[RPBE] orthorhombic ordered CrSe0.5Te0.5 [Amm2, #38] (remark: doubtful: it includes the strain energy of another functional's geometry): formation enthalpy = -0.15 eV per atom
[GGA-PBE] CuAl3 [Cmmm]: density of states N(E) averaged over approximately E_F ± 0.2 eV = 0.351 states/eV per atom, mean magnitude of the group velocity on the Fermi surface = 10.47 10⁵ m/s, directionally averaged bare plasma frequency = 9.671 eV, orientationally averaged ρλ figure of merit = 6.795 10⁻¹⁶ Ω m²